Calculated properties

crystal, space group, system, theory, remark, electron affinity [eV], expt.
MgO, Pm-3n, "(001) surface, 6.6 Å film", DFT (PBE), -, 3.85, MgO (Fm-3m): electron affinity 1 eV
hexagonal BiNa₆Sb(112̄0) slab, "P6̄m2, #187", 13.4 Å film, HSE06 hybrid DFT, -, 3.31, -
alpha-CsCl, Pm-3m, "(110) surface, 8.6 Å film", DFT (PBEsol), -, 1.04, -
Ga₄In₂S₅Se, -, 2D slab, PBE+D3, doubtful, 3.90, -
galena (PbS), -, "(001) face, 9.0 Å film", AM05, -, 3.46, PbS (Fm-3m): electron affinity 4.6 eV (300 K)
Bi2OS2, P4/nmm, "sheet, 1 layer", PBE+D3(BJ), -, 4.06, -
trigonal BaCd₂P₂(101̄1) slab, "P3̄m1, #164", 6.9 Å film, RPBE, -, 2.33, -
trigonal O₃Sc₂(0001) slab, "P3̄m1, #164", 5.6 Å film, DFT (PBEsol), -, 3.16, -